rhombohedral RbYO2 [R-3m, rhombohedral], [11-20]–[1-100] shear strain: +1.12% / LDA (remark: doubtful) / electron effective mass: 0.55 electron masses
hexagonal Ti2PtAl3 [P63/mmc, hexagonal], +1% (0001) biaxial strain / EAM (force field) / volume: 16.7 Å³ per atom
trigonal Ga2SiGeO6 [P31m, trigonal], pressurized to 3 GPa / HSE06 / volume: 11.8 Å³ per atom
rhombohedral MgY2Ni9 [R3m, rhombohedral], +0.75% (10-10) biaxial strain / HSE06 / density of states within about 0.4 eV of the Fermi level: 0.372 states/eV per atom / spin polarisation near the Fermi level: -23.16 % / largest spin moment on one atom: 0.813 μB
CdGeTeO6 [P-31m], -1.5% biaxial strain in the (0001) plane / r2SCAN+D3(BJ) (remark: doubtful) / density of states within about 0.4 eV of the Fermi level: 0.518 states/eV per atom
Ca2AsI [P3m1], +1.12% shear strain between [0001] and [1-100] / HSE06@PBE / computed band gap: 2.78 eV
tetragonal Nb4Al3 [I4/mmm, tetragonal], -3% (001) biaxial strain / PET-OMat-S (machine-learned potential) / energy relative to the unstrained cell: 22.97 meV/atom / mean in-plane stress, positive in tension: -7.168 GPa
Mg4ZnS5 [R3m], -1.5% uniaxial strain along [11-20] / r²SCAN / electron effective mass: 0.27 electron masses
hexagonal ZrS2 (zirconium(IV) sulfide) [P63mc, hexagonal] / r2SCAN+D3(BJ) / density: 3.736 g/cm³ / mean distance to the nearest neighbour: 2.563 Å / lattice constant a: 3.675 Å / lattice constant c: 11.81 Å / mean distance from the S site to its 3 nearest neighbours: 2.563 Å; vs lab value: ZrS2 (C6 (CdI2 type), P-3m1): density 3.87 g/cm³ (298 K)
Pd2CuSn [Pmmm], at 4 GPa / PBEsol / volume: 14.8 Å³ per atom
tetragonal KAlSe2 [I-42d, tetragonal], pressurized to 6 GPa / HSE06 / lattice constant a: 7.083 Å / lattice constant c: 7.746 Å / density: 3.829 g/cm³ / mean distance to the nearest neighbour: 2.532 Å / shortest distance from K to its first shell of neighbours: 3.096 Å / longest distance from K to its first shell of neighbours: 3.096 Å
rhombohedral AgPt7 [R-3m, rhombohedral], pressurized to 5 GPa / EAM (force field) / volume: 14.9 Å³ per atom